First-principles data

With r2SCAN+rVV10//rev-vdW-DF2, we obtain for the reaction TiCpCl3* → TiCpCl2* + Cl* on Al-terminated Al3Ti(110) precovered with 2.9 CH3CH(CH2)CH3 per nm² (cell cross-section 1.4 nm^2) (remark: the same calculation in rev-vdW-DF2 missed its lab check on clean surfaces' barriers; the layer rearranges into a higher form than its reference, and a lower one may exist; the search may have missed a lower arrangement of the layer; it binds differently on the clean surface) an energy of the transition state less that on the clean surface, both relative to the gas of -0.03 eV.
Calculations on a near-interface Ga dangling bond backed by three N, Si$_3$N$_4$ on GaN(1$\bar{1}$00) (located in GaN, interface 1 at a distance of 0.6 Å) with DFT-HSE06 (remark: one site in one model; this method failed its lab check on Si and SiC) yield an effective correlation energy U (charge 0) of 0.53 eV.
Calculations on Sn on Hf's site next to interstitial Li in monoclinic HfO2 (space group P21/c) (in its lowest form at each charge) with DD-r2SCAN (remark: not checked against measurements) yield a relaxation volume (charge +1, Fermi level at the valence band top) of 3.0 Å³, a relaxation volume (charge +1, Fermi level at the conduction band bottom) of 4.3 Å³, a slope of the formation energy with tensile biaxial strain in the (001) plane (charge +1, Fermi level at the valence band top) of 13 meV/% and a slope of the formation energy with tensile strain under uniaxial stress along [100] (charge +1, Fermi level at the valence band top) of -2 meV/%.
With rev-vdW-DF2, we obtain for the band of the rock of NH2 bonded to Si (one mode per cell) at the reacting site after the step N-HfCl2(NH2)* + NH3 → N-HfCl(NH2)2* + HCl (earlier: HfCl4 binds at N-H and loses Cl as HCl, then NH3 replaces the grafted group's Cl with NH2, releasing HCl) on (0001) face of beta-Si$_3$N$_4$ carrying 6.0 NH$_2$ sites and 6.0 NH sites per nm² (supercell cross-section 1.5 nm²) (remark: not checked against measurements; the product may have lower forms; less sure, as it couples to atoms that were held) an infrared intensity (per cell, field normal to the surface) of 0.0 km/mol.
With LAK with a full core hole on r2SCAN geometries, we obtain for an O atom (neighbours Zn at 1.96 Å (which has 4 O), Zn at 2.03 Å (4 O), Zn at 2.03 Å (4 O), In at 2.16 Å (5 O)) in amorphous In-Zn-O with In:Zn = 1:5 (sample from quench run 6, no defects, structurally rearranged to lower energy, line broadening of 1 eV, absolute energy scale set by the measured peak of ZnO) (remark: not checked against measurements; a learned potential made the glass) a peak cross-section of the O K-edge absorption (1st of 4 peaks) of 1.05 Mb, a peak cross-section of the O K-edge absorption (2nd of 4 peaks) of 0.71 Mb, a peak cross-section of the O K-edge absorption (3rd of 4 peaks) of 0.65 Mb and a peak cross-section of the O K-edge absorption (4th of 4 peaks) of 0.48 Mb.
Calculations on an O atom (bonded to H and C; donating an H bond to O) of intact adsorbed acetic acid on non-crystalline Ta$_2$O$_5$ carrying 4.7 OH per nm² of surface (surface coverage 0.79 nm⁻²) with HSE06 ΔSCF on r2SCAN+rVV10 geometries (remark: its lab check passed, but had no case like this; one small patch, and a learned potential made the glass; the surface is metastable, as it has a lower form; at best metastable, as a reacted form is lower) yield a core-level O 1s binding energy (from the vacuum level of the adsorbate-free surface, calibrated to one measured line) of 538.70 eV and a core-level O 1s binding-energy shift (relative to the substrate's own line) of 3.39 eV.
Calculations on an Y–Si defect pair (Y$_{La}$–Si$_{La}$) in hexagonal La$_2$O$_3$ (space group P$\bar{3}$m1, no. 164) (charge 0, spin 1/2, about Cs symmetry, nucleus: La with 7 O at 2.37 to 2.75 Å, 7.0 Å from the atom with the most spin) with DD-PBE0 on HSE06 geometries (remark: this charge is never the stable one; the isotropic part lacks core polarization) yield an isotropic ¹³⁹La hyperfine coupling a of 12.4 MHz and an axial ¹³⁹La hyperfine coupling b (A∥ = a + 2b) of -0.27 MHz.
Calculations on the recoil ejection of Ru from the surface of initially bare Ru(0001), then modified (added O: 5.3 per nm²) (kick along the outward normal to the Ru atom, which has 9 Ru-Ru and 2 Ru-O bonds to the surface and lies 1.21 Å below the highest atom, 0.76 nm² cell at 0 K, one trajectory after a recoil of 11.19 eV) with r2SCAN molecular dynamics yield a kinetic energy of the Ru along the normal (at 13.1 fs) of 9.17 eV, a kinetic energy of the Ru along the normal (at 24.27 fs) of 7.64 eV, a kinetic energy of the Ru along the normal (at 38.78 fs) of 6.61 eV, a kinetic energy of the Ru along the normal (at 51.82 fs) of 5.58 eV, a kinetic energy of the Ru along the normal (at 69.2 fs) of 4.24 eV and a kinetic energy of the Ru along the normal (at 87.2 fs) of 3.10 eV.
With PBEsol (partly with r2SCAN force constants) + T-matrix, we obtain for a W substitutional on In (W$_{In}$) in cubic In$_2$O$_3$ (indium site of C2 point symmetry, defect with charge +3 e) (remark: not checked against measurements; the defect's scattering is probably a little low; a charged defect's resonance can depend on the cell's size) a lowest resonant phonon-scattering frequency (sharp or broad, from the scattering phase shifts) of 2.7 THz.
Calculations on P diffusing interstitially in cubic TiC (space group Fm$\bar{3}$m, no. 225) (at the energy minimum P displaces one C atom and sits on its lattice site) with DFT-r2SCAN (remark: not checked against measurements; the lowest interstitial has a host atom off its site, which may take a high barrier to reach; in the undisturbed crystal it would dissolve less, bind to vacancies more strongly and perhaps move faster; a lower path may have been missed; reaching this path from the most stable site may cost more) yield a migration barrier for diffusion in three dimensions (without zero-point energy) of 3.41 eV and a migration barrier for diffusion in three dimensions (with zero-point energy) of 3.40 eV.
With PBEsol on r2SCAN geometries, we obtain for Sb migration by the vacancy mechanism in ZrC (space group Fm-3m) (on Zr's site, paired with a vacancy of Zr, rich limits set by the pure elements or spontaneous vacancies, ignoring other compounds) (remark: the same calculation in r2SCAN missed its lab check; a lower path may be missing; diffusion in real samples may be far faster) an activation energy of diffusion with equilibrium vacancies (Zr-rich) of 10.12 eV and an activation energy of diffusion with equilibrium vacancies (C-rich) of 9.15 eV.
With optB86b-vdW on r2SCAN geometries, we obtain for Au in solid solution in cubic RuSi (space group Pm$\bar{3}$m, no. 221) (element-rich limits at μ$_i$ = μ$_i$(pure element) or where a vacancy formation energy reaches zero, other compounds neglected) (remark: the same calculation in r2SCAN missed its lab check; may not be converged with the cell's size; this route is in doubt) an equilibrium activation energy of diffusion by Ru vacancies, from its most stable site (Ru-rich) of 5.45 eV, an equilibrium activation energy of diffusion by Si vacancies, from its most stable site (Ru-rich) of 2.07 eV, an equilibrium activation energy of diffusion by Ru vacancies, from its most stable site (Si-rich) of 3.92 eV and an equilibrium activation energy of diffusion by Si vacancies, from its most stable site (Si-rich) of 2.95 eV.
With rev-vdW-DF2, we obtain for subsurface interstitial H under the Co/Si-terminated CoSi2(110) surface (the most weakly bound atom of an adsorbed layer of 9.9 H atoms/nm² (8 per cell), with the others left on the surface, most stable site 2.15 to 4.3 Å deep) (remark: this method missed its lab check on pure metals; reference state: metastable, as a structure with another adatom moved lies lower) an energy relative to H on the surface of 1.24 eV.
Calculations on the reaction O(surface) + 1/2 S2(g) → S(surface) + 1/2 O2(g) on initially bare tetragonal SrTiO3(001), TiO2-ended, after replacing 5.0 O per nm² by S (1.21 nm^2 surface supercell) with HSE06//r2SCAN+rVV10 (remark: not checked against measurements; a rebuilt layer, which a real surface needn't reach) yield a mean reaction energy (from zero up to this coverage) of 1.48 eV.
With r2SCAN ΔSCF on r2SCAN+rVV10 geometries, we obtain for a C atom (bonded to 3 H and C; one of 4 alike) of intact adsorbed Si(OEt)4 on dried a-SiO$_2$ with strained, exposed Si atoms and 1.4 free OH groups per nm² (surface coverage 0.69 nm⁻²) (remark: not checked against measurements; one small patch, and a learned potential made the glass; the surface is metastable, as it has a lower form; at best metastable, as a reacted form is lower) a core-level C 1s binding-energy shift (relative to C bonded to 3 H and C in gaseous Si(OEt)4) of 0.56 eV, an initial-state part of the C 1s shift (relative to C bonded to 3 H and C in gaseous Si(OEt)4) of 1.14 eV and a final-state (screening) part of the C 1s shift (relative to C bonded to 3 H and C in gaseous Si(OEt)4) of -0.58 eV.
With DFT-r2SCAN, we obtain for a H–C defect pair (H$_{i}$–C$_{i}$) in cubic C (space group Fd$\bar{3}$m, no. 227) (charge 0, Cs symmetry, local vibrational mode: the 4th highest of 7, a bend or wag of H across its bond to C) a share of the mode's kinetic energy (on the defect's H) of 0.88, a share of the mode's kinetic energy (on a C 1.44 Å from the defect's C) of 0.04, a share of the mode's kinetic energy (on a C 1.43 Å from the defect's C) of 0.03 and an angle of the motion from a ⟨110⟩ direction (for the defect's H) of 5 degrees.
Calculations on interstitial O near the amorphous Al$_2$O$_3$/β-Ga$_2$O$_3$($\bar{2}$01) interface (4.2 Å into the β-Ga2O3 from interface 1, bonded to 2 O at charge +2, bonded to 3 Ga at charge -2, Fermi level at the VBM of β-Ga2O3, against O2 molecules) with HISS (remark: one site in one model; its depth differs with its charge; not checked against measurements) yield a formation energy (charge +1) of 0.22 eV.
With HSE06 (relaxed in HSE06), we obtain for the Cl dopant at the O site of amorphous In-Ga-O with cation ratio In:Ga = 1:5 (remark: a learned potential made the glass; not checked against measurements; the sites that gave a value needn't be typical) a standard deviation over sites of the Fermi level, counted upwards from the conduction band minimum, at which the ion takes two electrons and parts into a neutral O vacancy and a distant ion (charge +1) of 0.30 eV.
Calculations on a Zn substitutional on Y (Zn$_{Y}$) in cubic Y$_2$O$_3$ (charge -2, spin 1/2, on the Y site with 6 O at a mean 2.28 Å, about C1 symmetry, nucleus: O with 1 Zn at 2.00 Å and 3 Y at 2.24 to 2.29 Å, 2.0 Å from the atom with the most spin) with DD-PBE0 on HSE06 geometries (remark: this charge is never the stable one) yield an isotropic ¹⁷O hyperfine coupling a of -40.7 MHz, an axial ¹⁷O hyperfine coupling b (A∥ = a + 2b) of -6.87 MHz, a quadrupole coupling eQVzz/h of ¹⁷O of -2.54 MHz and a net spin on the atom (in its Voronoi cell) of 0.050 electrons.
Calculations on interstitial Re in amorphous Ti$_{47}$N$_{33}$O$_{20}$ (relaxation started from the biggest holes in the network, averaged over sites) with PBEsol on r2SCAN geometries (remark: not checked against measurements; a learned potential made the glass) yield a solution energy (against bulk Re) of 1.80 eV.
Calculations on the reaction Ti(N(CH3)2)3(Cp)* + H* → Ti(N(CH3)2)3* + CpH* on Si-terminated C54-TiSi2(111) precovered with 13.2 H per nm² (cell cross-section 1.82 nm^2) with harmonic transition-state theory on rev-vdW-DF2 (remark: this method missed its lab check on clean surfaces' barriers; the surface itself rearranges; the layer rearranges into a lower form than its reference; the layer has a lower arrangement that the search missed; the search may have missed a lower arrangement of the layer; may include a further rebuilding of the surface; the barrier may be too low, as DFT didn't follow the whole path; only an estimate, as no saddle converged; may be too fast, as any rise to the separated fragments isn't counted) yield a log10 of the forward rate constant in s⁻¹ (200 °C, per site at unit coverages) of -3.2, a log10 of the forward rate constant in s⁻¹ (300 °C, per site at unit coverages) of -0.5 and a log10 of the forward rate constant in s⁻¹ (400 °C, per site at unit coverages) of 1.4.
With rev-vdW-DF2, we obtain for an ordered monolayer of the alkyne C10H18 (R-C≡CH → RCC* + ½ H2, R = octyl) on adsorbate-free Ir(111) surface (areal density 5.24 nm⁻², 1-molecule supercell) a number of gauche bonds in the tails of 0 per cell, a mean number of bonds to the surface of 4 per molecule and a mean bond length from the molecule's C to the surface's Ir of 2.08 Å.
With r2SCAN with a full core hole, we obtain for the mean spectrum of 8 random O atoms in amorphous In-Zn-O with In:Zn = 2:1 (pristine, quenched model 1, 1 eV broadening, energies calibrated against the measured ZnO peak) (remark: not checked against measurements; a learned potential made the glass) a peak cross-section of the O K-edge absorption (the only peak) of 0.83 Mb.
Calculations on interstitial O near the interfaces of the ZrO$_2$/SiO$_2$ stack on Si(001) (1.5 Å into the amorphous SiO2 from interface 3, the second interface of SiO2 with ZrO2, bonded to 1 O + 1 Si at charge 0, bonded to 2 Si at charge -2) with DFT-r2SCAN (remark: one site in one model; not converged with the cell's size; the same calculation in HSE06 missed its lab check) yield an effective correlation energy U (charge -1) of -0.66 eV.
With DFT-HSE06, we obtain for a N–Ga defect pair (N$_{O}$–Ga$_{Zr}$) in monoclinic ZrO$_2$ (charge +1, spin 1/2, on the O site with 3 Zr at a mean 2.09 Å, about C1 symmetry, nucleus: Zr with 7 O at 2.01 to 2.38 Å and 1 N at 2.95 Å, 2.95 Å from the atom with the most spin) (remark: this charge is never the stable one) a quadrupole coupling eQVzz/h of ⁹¹Zr of -38.8 MHz, a field-gradient asymmetry η of 0.33, a net spin on the atom (in its Voronoi cell) of 0.005 electrons, a net s spin on the atom (in its PAW sphere) of 0.001 electrons, a net p spin on the atom (in its PAW sphere) of 0.001 electrons and a net d spin on the atom (in its PAW sphere) of 0.002 electrons.
Calculations on the reaction Rh(EtCp)(cod)* → Rh(cyclo[CCH2CH2CHCHCH2CH2CH])(EtCp)* + H* on Rh(211) precovered with 1.1 (EtCp) per nm² (1.78 nm² cell, cod: 1,5-cyclooctadiene) with rev-vdW-DF2 (remark: this method missed its lab check on clean surfaces' barriers; an adsorbate's ring lies on the surface, and has nearly left its metal; DFT didn't follow the whole path) yield an activation barrier from the adsorbed reactant of 0.37 eV.
Calculations on Rh on Hf's site in HfZrO4 (space group Pc) (polar orthorhombic phase, Hf and Zr in alternate (001) planes, charge 0, spin 1/2, about C1 symmetry, nucleus: Hf with 7 O at 2.02 to 2.35 Å, 3.44 Å from the atom with the most spin) with PBEsol on HSE06 geometries yield a net spin on the atom (in its Voronoi cell) of 0.001 electrons.
With dielectric-dependent r2SCAN hybrid on r2SCAN geometries, we obtain for F_i at the 30° P-core Shockley partial in cubic InP (space group F$\bar{4}$3m, no. 216) (Burgers vector 1/6⟨112⟩, line along ⟨110⟩, glide plane (111), core structure: glide set, with its core atoms paired along the line, one defect per 16.7 Å of line) (remark: the same calculation in r2SCAN missed its lab check in Si; includes the potential of a charged line, which depends on the cell) a binding energy to the dislocation (positive if they attract, charge -1) of 0.77 eV.
With r2SCAN on HSE06 geometries, we obtain for a Zn substitutional on Si (Zn$_{Si}$) in zinc-blende SiC (3C polytype, charge 0, spin 1, about C3v symmetry, nucleus: Si with 4 C at 1.85 to 1.89 Å, 1.85 Å from the atom with the most spin, mean of 3 alike) a net spin on the atom (in its Voronoi cell) of -0.001 electrons.
With DFT-HSE06, we obtain for Li on Ga's site in beta-Ga2O3 (space group C2/m) (charge +1, spin 3/2, on the Ga site with 4 O at a mean 1.84 Å, about Cs symmetry, nucleus: O with 1 Li at 1.93 Å and 2 Ga at 2.03 Å, with the most spin) (remark: the ground state is unsure) an isotropic ¹⁷O hyperfine coupling a of -16.5 MHz, an axial ¹⁷O hyperfine coupling b (A∥ = a + 2b) of -44.7 MHz, a quadrupole coupling eQVzz/h of ¹⁷O of -14.8 MHz, a field-gradient asymmetry η of 0.18, a net spin on the atom (in its Voronoi cell) of 0.929 electrons and a net s spin on the atom (in its PAW sphere) of 0.013 electrons.
With r2SCAN on r2SCAN+rVV10 geometries, we obtain for one Kr atom in amorphous phase of Zr$_2$Al$_2$O$_7$ (at one supercell's bottleneck, with a closest Kr–O contact of 2.47 Å and its centre 1.89 Å from the nearest atom of the empty host) (remark: not checked against measurements; a learned potential made the glass; bonds of the glass change; a lower path may be missing) a barrier to permeation (highest point of the easiest path through the glass, relative to the free gas) of 6.52 eV and a barrier to diffusion (highest point of the easiest path through the glass, relative to the lowest site) of 4.46 eV.
Calculations on an O atom (bonded to 1 Ga and 3 Zn at 1.90 to 2.22 Å) in amorphous Ga-Zn oxide (Ga:Zn = 1:1) (defect-free, quenched sample 6) with r2SCAN with semicore states (remark: such values missed their lab check; a learned potential made the glass) yield a quadrupole coupling C_Q of ¹⁷O of -2.22 MHz.